DFT results

Within r2SCAN+rVV10, orthorhombic Al$_{2}$SrSe$_{4}$ (space group Cccm, orthorhombic) is found to have a ρ of 4.09 g cm⁻³, a signed distance to the hull of all other phases (positive above) of 6 meV/atom and an energy of cohesion of 4.35 eV per atom.
Within r²SCAN, rhombohedral TiBeNd$_{2}$O$_{6}$ (space group R-3, rhombohedral) (remark: 4f moments left out) is found to have a magnetic moment per atom of 0.00 Bohr magnetons per atom.
20 µm of 4H-BP, doped to 7e15 cm⁻³ was studied in VASP (mBJ), where its breakdown voltage (BV) equals 615 V and its field at which the electron impact ionization coefficient reaches 10⁴ cm⁻¹ equals 1.34 MV/cm.
monoclinic NiLa$_{4}$N (space group C2/m, monoclinic) was studied in r²SCAN, where its E$_{f}$ equals -0.57 eV per atom.
Within r2SCAN+rVV10, trigonal InNiAsO$_{6}$ (space group P-31c, trigonal) is found to have a ρ of 6.26 g cm⁻³, a signed distance to the hull of all other phases (positive above) of -34 meV/atom and an energy of cohesion of 4.53 eV per atom.
Within a learned potential, harmonic, on a structure that the potential relaxed and DFT didn't, rhombohedral Sc$_{2}$AgNaO$_{4}$ (space group R-3m, rhombohedral) is found to have a wavenumber of the lowest-lying q = 0 optical phonon computed with an ML potential (negative for an unstable mode) of -10 cm^-1, a maximum phonon frequency at Γ from a machine-learned interatomic potential (no NAC) of 641 cm^-1, a lowest phonon frequency at cell-doubling wavevectors from a machine-learning potential (negative if imaginary) of -20 cm^-1, a wavenumber of the largest imaginary mode from a machine-learned force field (written as negative, 0 if absent) of -20 cm^-1 and a highest phonon frequency from a machine-learned interatomic potential of 685 cm^-1.
sulvanite-type VCu$_{3}$Se$_{4}$ was studied in HSE06, where its computed band gap equals 1.73 eV.
tetragonal CaBaLi$_{2}$H$_{6}$ (space group I-42m, tetragonal) was studied in r²SCAN, where its signed distance to the hull of all other phases (positive above) equals 40 meV/atom.
HfO2: polar orthorhombic HfO2 with 1 N, 1 Ti and 1 H added, and 1 Hf and 2 O removed, in charge state +2, structure fb1b4d was studied in our DFT code (PBEsol), where its energy relative to the starting structure equals -0.62 eV.
Within r2SCAN+rVV10, SrCu2GeSe4 (space group Ama2) is found to have a mean atomic volume of 23.4 Å3/atom.
Within our DFT code (r2SCAN), La/MgS(3 ML)/Ge(110) is found to have an n-type barrier height φ$_{Bn}$ of 0.133 eV.
Within r2SCAN+rVV10, β-CuI (space group P6$_{3}$mc, hexagonal) is found to have an E$_{f}$ of -0.17 eV per atom. In the lab, CuI (marshite, F-43m) shows a formation enthalpy of -67.8 kJ/mol (298 K).
LaTaO2F4 (space group P63/m) was studied in r2SCAN+rVV10, where its ρ equals 6.22 g cm⁻³ and its energy of cohesion equals 6.59 eV per atom.
MgHg2CdS4 (space group P-4m2) was studied in r2SCAN+rVV10, where its mean atomic volume equals 24.7 Å3/atom.
P on the S site (P$_{\mathrm{S}}$) in hexagonal AlInS$_{3}$ (space group P6$_{1}$, hexagonal) was studied in r²SCAN, where its RT width of the acceptor PL band equals 0.44 eV and its Huang–Rhys parameter S of the defect center equals 19.6.
Within r²SCAN, BaLaPr2Ni4 (space group P21/m) (no spin) is found to have an E$_{f}$ of -0.15 eV per atom.
rhombohedral CaCN$_{2}$ (01-12) (space group R-3m, rhombohedral) was studied in r2SCAN+rVV10, where its ionization potential equals 4.86 eV.
trigonal PbK$_{2}$F$_{6}$ (space group P-3m1, trigonal) was studied in r2SCAN+rVV10, where its effective hole mass m$_{h}$* along the direction of largest mass equals 10.52 m₀, its vertical energy spacing from the valence band edge to the next band below equals 0.20 eV, its closest approach in energy of the next band to the lowest conduction band in the vicinity of the CBM equals 5.00 eV and its closest approach in energy of the top valence band to the next lower band around the VBM equals 0.00 eV.
The (11-21) surface of ZrTcP (space group P-62m) was studied in RPBE, where its N adsorption energy (RPBE) equals -1.02 eV.
Within VASP (PBEsol with hybrid band edges), GaAs:Be ([Be] = 10^20.65 cm⁻³, growth temperature 900 °C, anion share 0.7) (remark: in holes, at the solubility limit) is found to have a log₁₀(doping limit/cm⁻³) of 20.26.
Within HSE06, orthorhombic AgYTe$_{2}$ (space group Pnma, orthorhombic) is found to have a computed band gap of 1.86 eV.
Within HSE06 with charge correction, and PBE+U band edges corrected to HSE06, the As point defect in the Al$_{9}$Ga$_{27}$N$_{36}$ host is found to have a defect level above the VBM of 0.7247 eV and an E$_{PL}$ of 2.73 eV.
Within r2SCAN+D4, ZrNI (space group R-3m) is found to have a magnetic moment per atom of 0.00 Bohr magnetons per atom.
monoclinic PbLi$_{2}$O$_{3}$ (space group C2/m, monoclinic) was studied in r2SCAN+rVV10, where its mean atomic volume equals 10.7 Å3/atom.